DFT-r2SCAN gives a Zn atom (neighbours O at 1.93, 1.97, 2.01 and 2.10 Å; nearest metal Zn at 3.05 Å; 4.52 Å from the defect) at an O vacancy holding one H (charge 0; as H on metal; the missing O was bonded to 2 Ga and 1 Zn; nearest metals Ga at 1.9 Å, Zn at 2.5 Å, Ga at 2.9 Å, Ga at 3.0 Å and In at 3.6 Å) in amorphous InGaZnO4 (a-InGaZnO4) (remark: not checked against measurements; a learned potential made the glass; the isotropic part lacks core polarization; this form is never the stable one in HSE06) an A_iso(⁶⁷Zn) of 12.8 MHz, a ⁶⁷Zn HFC tensor principal value of least magnitude of 11.8 MHz, a principal ⁶⁷Zn HFCC (middle in magnitude) of 12.5 MHz and a largest-magnitude ⁶⁷Zn A-tensor principal component of 14.2 MHz.